First-principles data

Na4SrSeI4 (I-4) was studied in r²SCAN, where its net magnetization equals 0.00 Bohr magnetons per atom.